r2SCAN gives the (112) surface of Ni2Pd5Sb (space group I4/mmm) a γ<sub>surf</sub> of 1.46 J/m2.